ordered MnP0.5As0.5 in Pmn21, orthorhombic, +1.5% (001) biaxial strain by DFT (PBE) (remark: doubtful: the average over energy may be far from the value at the Fermi level itself, and can even change the other way) -> density of states N(E) averaged over approximately EF ± 0.2 eV 0.544 states/eV per atom
TiNiSi2 in P4/mmm, +2.4% uniaxial strain along [001] by rSCAN -> density of states N(E) averaged over approximately EF ± 0.2 eV 0.474 states/eV per atom, average band velocity magnitude at EF 4.382 10⁵ m/s
GaNaSSe in P3m1, trigonal, using the AgGaSSe cell parameters by PBE+D3 -> density of states N(E) averaged over approximately EF ± 0.2 eV 0.693 states/eV per atom
Co2H2Th in P6/mmm, hexagonal by r2SCAN+rVV10 -> density of states N(E) averaged over approximately EF ± 0.2 eV 0.669 states/eV per atom